Within PET-OMat-S (machine-learned potential), CoIr2Si6 (Immm) is found to have a formation energy of -0.47 eV per atom.